Calculations on ordered Hf$_{0.2}$Ti$_{0.8}$Se$_{1.6}$Te$_{0.4}$ (P$\bar{3}$m1) with BEEF-vdW yield a density of states within about 0.4 eV of the Fermi level of 0.442 states/eV per atom.

Calculations on Co substituting for Mn in MnRh2Ga (Fm-3m) (1 in 8) with optPBE-vdW yield a density of states within about 0.4 eV of the Fermi level of 0.681 states/eV per atom, a spin polarisation near the Fermi level of 48.04 %, a net spin moment of the cell of 32 μB and a largest spin moment on one atom of 3.468 μB.

Calculations on In$_{3}$TiZr$_{4}$ (I4/mmm) with DFT (r2SCAN) yield a density of states within about 0.2 eV of the Fermi level of 0.933 states/eV per atom.

Calculations on a (010)-oriented Ga$_{5}$NiSc$_{6}$ surface (Cmmm) (20.8 Å thick) with DFT (PBEsol) yield a density of states within about 0.2 eV of the Fermi level of 0.726 states/eV per atom.